Calculated properties

cubic perovskite lead titanium oxide, started as Pmmm by LAK (remark: doubtful: it includes the strain energy of another functional's geometry) => E − E(Pm-3m) -0.01 meV per atom
hexagonal yttrium monoaluminate by DFT-PBEsol (remark: doubtful) => E − E(Pm-3m) -21.45 meV per atom
PbHfO$_{3}$ (lead hafnium oxide) (I4/m, tetragonal) by MACE-MPA-0 (machine-learned potential) => E − E(Pm-3m) 11.84 meV per atom
rhombohedral lead zirconium oxide (R3m, rhombohedral) by DFT-PBEsol => E − E(Pm-3m) -57.57 meV per atom
simple cubic elemental tin, started as R-3m by DFT-PBEsol (remark: doubtful) => E − E(Pm-3m) -13.99 meV per atom
tetragonal strontium zirconium oxide (I4/mcm, tetragonal) by DFT-r2SCAN (remark: doubtful: it includes the strain energy of another functional's geometry) => E − E(Pm-3m) -40.80 meV per atom